Computed values

amorphous Al2O3 with 7.2 OH groups/nm², C atom (bonded to 3 H and C) of intact adsorbed EtNH2, surface coverage 0.90 nm⁻² by r2SCAN on r2SCAN+rVV10 geometries (remark: one small patch, and a learned potential made the glass; the surface is metastable, as it has a lower form) => Bader atomic charge q(C) in the electronic ground state 0.08 e, net Bader charge of the core-ionized carbon atom, core-hole charge included -1.11 e, increase in the adsorbate's Bader electron population with the core hole (an overestimate of the charge transfer) 0.07
clean Cu(111) surface, surface Cu atom (bonded to 9 Cu, and to Al of the adsorbate; level with the adsorbate-free surface's top heavy atom) beside intact adsorbed AlH3(NMe3), surface coverage 1.14 nm⁻² by PBEsol ΔSCF on r2SCAN+rVV10 geometries (remark: its lab check passed, but had no case like this; at best metastable, as a reacted form is lower) => Cu 2p3/2 binding energy (referenced to the Fermi level, calibrated to one measured line) 932.71 eV, Cu 2p3/2 BE shift from the substrate signal -0.10 eV
a parallel bilayer of GaSe-type AlTe sliding from AbbA BccB to AbbA CaaC stacking, sites lettered from the bottom, anions in capitals by DFT-LDA (remark: the same calculation in r2SCAN+rVV10 missed its lab check) => shear soliton width (Frenkel-Kontorova model) 3.84 nm
In vacancy close to the interface between Al2O3 and the cation-terminated (001) surface of In0.5Ga0.5As, 9.3 Å into the In0.5Ga0.5As from interface 2, the lower cation-terminated (001) face of In0.5Ga0.5As against Al2O3, at a site bonded to 4 As by DFT (r2SCAN) (remark: one site in one model; one charge is only metastable; the defect moves or rebonds away from this site; the same calculation in HSE06 missed its lab check) => +3/+2 trap level above the In0.5Ga0.5As valence band edge -0.04 eV, +3/+1 trap level above the In0.5Ga0.5As valence band edge -0.22 eV, +2/+1 trap level above the In0.5Ga0.5As valence band edge -0.39 eV